DFT results

rutile GeO<sub>2</sub> (P42/mnm) with Sb at 4.17% of the Ge positions and a dopant density of 1.5 × 10²¹ /cm³, non-SOC calculation, ordered array of neutral impurities, host at its undoped r2SCAN lattice constants
functional: LAK on r2SCAN geometries
remark: the same calculation in HSE06 missed its lab check
electron optical mass parallel to c for the rigid-band host at equal carrier concentration: 0.429 m₀
rigid-band optical mass m*<sub>opt</sub> perpendicular to c of the undoped crystal at matched electron density: 0.527 m₀

ZB GaAs, point defect Pd<sub>Ga</sub>, net magnetization 2 μB (q = +1), 3 μB (q = 0)
functional: HSE06
remark: the spin is unsure; such energies were too low in their lab check
E<sub>em</sub> for electron capture at q = +1 (vertical, if radiative): 1.18 eV
vertical electron photoionization energy of the defect in charge state 0: 1.33 eV
E<sub>abs</sub> for hole photoemission to the valence band from q = +1 (vertical): 0.17 eV

CH<sub>3</sub>-precovered (7.1 nm⁻²), Al-terminated Al<sub>3</sub>Ti(110) with adsorbed TiF<sub>4</sub>, surface cell area 1.4 nm²
functional: rev-vdW-DF2
remark: the surface itself rearranges; the layer rearranges into a lower form than its reference; an adsorbed state may be short-lived; the layer has a lower arrangement that the search missed; the search may have missed a lower arrangement of the layer; the layer is metastable
d<sub>min</sub>(Ti_ads-Ti_surf): 2.71 Å
shortest interfacial Ti–Al bond, adsorbate Ti to surface Al: 2.78 Å
shortest interfacial F–Al bond, adsorbate F to surface Al: 1.82 Å
longest intra-adsorbate Ti-F bond length: 2.04 Å

amorphous In-Ga mixed oxide with a molar In-to-Ga ratio of 3:1, O atom (bonded to 3 In and 1 Ga; 2.78 Å from the defect) at interstitial H (charge +1; as a hydroxyl; nearest metals Ga at 2.4 Å, In at 2.6 Å, In at 2.7 Å, In at 2.9 Å and In at 3.1 Å)
functional: r²SCAN
remark: not checked against measurements; a learned potential made the glass; without the cell's charged background, about 0.2 eV higher per unit of positive charge; with the core hole its sign may differ
initial-state chemical shift of the O 1s binding energy from its mean in the defect-free film: 0.16 eV
O 1s BE shift (initial state only, same atom, defective minus pristine): 0.05 eV

(2×1)-reconstructed Si<sub>0.5</sub>Ge<sub>0.5</sub>(100) with each dimer atom capped by a single Cl, surface Si atom (bonded to 2 Ge, and to 2 O of the adsorbate; 1.2 Å below the adsorbate-free surface's top heavy atom) beside intact adsorbed RuO4, adsorbed at a surface density of 0.82 × 10¹⁴ per cm²
functional: PBEsol ΔSCF on r2SCAN+rVV10 geometries
remark: its lab check passed, but had no case like this; one random arrangement of the alloy; at best metastable, as a reacted form is lower; a bond of the surface opens
Si 2p3/2 core ionization energy (relative to the vacuum level of the surface with no adsorbate, calibrated using one experimental peak): 106.45 eV
ΔE<sub>B</sub>(Si 2p3/2) relative to the substrate line: 1.08 eV

Ir(CH2CHCHCH2)Cp adsorbed on Ir(211) precovered with 7.7 O per nm², surface cell area 1.82 nm²
functional: rev-vdW-DF2
remark: this method missed its lab check on clean surfaces
formation energy (against Ir(CH2CHCHCH2)Cp(g)): -2.33 eV
ΔE<sub>ads</sub> relative to the clean surface (positive = weaker adsorption): 2.13 eV

zincblende ZnSe (F-43m, No. 216), point defect P<sub>Se</sub>, net magnetization 0 μB (q = +1), 1 μB (q = 0)
functional: HSE06
ΔQ (+1/0): 13.04 amu^½ Å
ΔR<sub>max</sub> between charge states +1 and 0: 0.83 Å

aqueous species Y(C<sub>6</sub>H<sub>5</sub>O<sub>2</sub>)(H<sub>2</sub>O)<sub>6</sub>²⁺, dodecahedral, singlet, ligand bound by 1 phenolic O and 1 phenolic OH, protonated at coordinated phenolic O; ligand, in any protonation state: catecholate
functional: B3LYP-D4/C-PCM with no outer waters
Y–O(phenolic) bond length: 2.215 Å
bond length from Y to the ligand's phenolic OH: 2.461 Å
shortest Y–O(aqua) bond length: 2.407 Å
longest Y–OH2 bond length: 2.443 Å

ZrSiO<sub>4</sub> (I4<sub>1</sub>/amd, No. 141), point defect Y<sub>Zr</sub>, net magnetization 2 μB (q = +1), 1 μB (q = 0)
functional: HSE06
remark: such energies were too low in their lab check
E<sub>em</sub> for electron capture at q = +1 (vertical, if radiative): 5.10 eV
E<sub>abs</sub> for hole photoemission to the valence band from q = +1 (vertical): 1.36 eV

[Cd(C<sub>2</sub>O<sub>4</sub>)<sub>2</sub>(H<sub>2</sub>O)<sub>2</sub>]²⁻ anion in water, distorted octahedral, singlet, ligand bound by 4 carboxyl O; ligand, in any protonation state: oxalate
functional: B3LYP-D4/C-PCM with no outer waters
internuclear distance between the most positively charged H and the O bonded to it: 0.971 Å
zero-point energy (ZPE): 257.2 kJ mol⁻¹
number of atoms coordinated to Cd: 6

conversion of aqueous [Bi(C<sub>2</sub>H<sub>3</sub>O<sub>2</sub>)(H<sub>2</sub>O)<sub>6</sub>]²⁺ to [Bi(C<sub>2</sub>H<sub>3</sub>O<sub>2</sub>)<sub>2</sub>(H<sub>2</sub>O)<sub>5</sub>]⁺ by uptake of C<sub>2</sub>H<sub>3</sub>O<sub>2</sub>⁻ and loss of H<sub>2</sub>O, ligand, in any protonation state: acetate
functional: LC-ωPBE-D3(BJ)/SMD//B3LYP-D4 with no outer waters
remark: the same calculation in ωB97M-V/SMD missed its lab check; the method's mean absolute error on like measurements is 10.4 log units
base-10 logarithm of the binding constant K at 25 °C: 7.6

O dangling bond (backed by two Hf) near the interface of amorphous HfO<sub>2</sub> on monolayer MoS<sub>2</sub>, depth in a-HfO<sub>2</sub> = 1.5 Å, relative to interface 2
functional: HISS
remark: one site in one model; a metastable level in HSE06; the same calculation in HSE06 missed its lab check
energy separation from the monolayer MoS<sub>2</sub> VBM up to the (+1/0) transition level: 0.62 eV
energy separation from the monolayer MoS<sub>2</sub> VBM up to the (0/-1) transition level: 0.64 eV